{"formula": "TaPt2", "sg": "Immm", "xc": "rev-vdW-DF2", "computed band gap [eV]": 0.0}
{"formula": "HfTiNbGe", "sg": "P4mm", "case": "fixed HfTiNbSn cell", "xc": "r²SCAN+SOC", "density of states within about 0.2 eV of the Fermi level [states/eV per atom]": 0.769, "mean Fermi velocity [10⁵ m/s]": 3.204}